Simulation summary

Crystal; System; Functional; Remark; C 1s binding energy (referenced to the vacuum level of the adsorbate-free surface, calibrated to one measured line) [eV]
bare monoclinic HfO2(-111); "C atom (in C4H10N; bonded to 3 H and C; one of 2 alike) of the adsorbed product of the step SiH2(NEt2)2 → SiH2(NEt2)* + NEt2*, coverage 0.76 per nm²"; PBEsol ΔSCF on r²SCAN+rVV10 geometries; "its lab check passed, but had no case like this; the product may have lower forms"; 289.48
(101) surface of α-cristobalite SiO2 bearing 2.4 trimethylsiloxy and 2.4 OH groups per square nanometer; "C atom (in a molecule with no bond to the surface; bonded to H, 2 C and Hf; one of 8 alike) of intact adsorbed Hf(MeCp)2Me(OMe), coverage 0.61 per nm²"; PBEsol ΔSCF on r²SCAN+rVV10 geometries; "its lab check passed, but had no case like this; one of several forms of this termination"; 289.05